First-principles data

When CaHgO2 in No. 166 (NM calculation) is calculated with DFT (r2SCAN), the ΔH_f is -1.9 eV/atom.

We ran DFT (r2SCAN) on Ag2NbO3 in No. 157 and found that its ΔH_f is -1.6 eV/atom.

When 4H-Ge in P63/mmc is calculated with DFT (r2SCAN), the ΔH_f is 0.0 eV/atom.

When (CH4ON2)2(As4O6) in No. 115 is calculated with HSE06+D3, the ΔH_f is -0.7 eV/atom.